Computed values

Q: What does RPBE ΔSCF on r2SCAN+rVV10 geometries give for a surface Cu atom (bonded to 9 Cu, and to O of the adsorbate; 0.1 Å above the adsorbate-free surface's top heavy atom) beside intact adsorbed HCOOH on bare (111)-oriented copper surface (adsorbed at an areal density of 1.14/nm²)?
A: The binding energy E_b of the copper 2p3/2 level with respect to the Fermi energy after calibration to one experimental line is 932.46 eV and the Cu 2p3/2 BE shift from the substrate signal is -0.35 eV.